{"compound": "spinel dimagnesium silicate", "measured": "formation enthalpy -2133.2 kJ/mol (γ (spinel), 298 K, assessed from calorimetry and phase equilibria)", "method": "MACE-MPA-0 (machine-learned potential)", "ΔH_f [eV/atom]": -2.89}
{"compound": "ClPZn2", "space_group": "P-6m2", "method": "DFT (r2SCAN)", "ΔH_f [eV/atom]": -0.39}
{"compound": "InPd6Au", "space_group": "P4/mmm", "method": "SevenNet-0 (machine-learned potential)", "ΔH_f [eV/atom]": -0.24}
{"compound": "ordered RuNi3Ge0.5Si1.5", "space_group": "Pm", "method": "AM05", "remark": "doubtful: it includes the strain energy of another functional's geometry", "ΔH_f [eV/atom]": -0.53}
{"compound": "Ta2WCN2", "space_group": "P3m1", "method": "DFT (PBEsol)", "ΔH_f [eV/atom]": -0.92}
{"compound": "Heusler GeMnPd2", "method": "DFT (r2SCAN)", "remark": "doubtful: it includes the strain energy of another functional's geometry", "ΔH_f [eV/atom]": -0.43}
{"compound": "Li3As", "space_group": "P63/mmc", "measured": "formation enthalpy -0.881 eV/atom", "method": "DFT (PBEsol)", "ΔH_f [eV/atom]": -0.71}
{"compound": "HfS3TeW", "space_group": "P3m1", "method": "r2SCAN+D3(BJ)", "ΔH_f [eV/atom]": -0.91}
{"compound": "IrMg3", "space_group": "P6_3/mmc", "method": "DFT (PBE)", "ΔH_f [eV/atom]": -0.32}
{"compound": "TaNb4N5", "space_group": "Amm2", "method": "DFT (r2SCAN)", "ΔH_f [eV/atom]": -1.38}
{"compound": "MoN2Ti3", "space_group": "Imm2", "method": "DFT (LDA)", "ΔH_f [eV/atom]": -1.38}
{"compound": "LaFe2BiO6", "space_group": "R32", "method": "DFT (PBEsol)", "ΔH_f [eV/atom]": -1.88}
{"compound": "HfO6Ti2", "space_group": "C2", "method": "WC", "remark": "doubtful: it includes the strain energy of another functional's geometry", "ΔH_f [eV/atom]": -3.04}
{"compound": "BaKNbO6Zr", "space_group": "F-43m", "method": "MACE-MPA-0 (machine-learned potential)", "ΔH_f [eV/atom]": -3.00}
{"compound": "SeTeTi", "system": "2D sheet", "method": "DFT (PBEsol)", "ΔH_f [eV/atom]": -0.91}
{"compound": "BiGa2O6Y", "space_group": "R3", "method": "PW91", "remark": "doubtful: it includes the strain energy of another functional's geometry", "ΔH_f [eV/atom]": -2.07}